TaFeLaKO6 (P4mm, No. 99) | PBEsol (remark: not the ground state) | lattice parameter along the a axis 3.920 Å | unit-cell parameter c 7.923 Å